DFT results

With PBEsol+D3(BJ), we obtain for Mg₂SiGeP₂As₂ in P1 (P1 ordered phase, 58% dissimilar pairs) (remark: doubtful: it includes the strain energy of another functional's geometry) an energy relative to the C2 ordering with 67% unlike pairs of -0.291 meV per atom.
With r2SCAN, we obtain for ZnHgAs2P2 in C2 (C2 order with 50% unlike pairs) (remark: doubtful: it includes the strain energy of another functional's geometry) an energy relative to the C2 ordering with 67% unlike pairs of 4.754 meV per atom.